Formula, Space group, Case, Functional, Percentage ratio of third-order to harmonic forces under classical thermal sampling, Four-phonon share of heat-carrying phonon scattering in per cent, off-diagonal contribution to lattice thermal conductivity in percent
tetragonal NbRhO4, I41md, temp. 300 K, r2SCAN meta-GGA, 14, 7, 5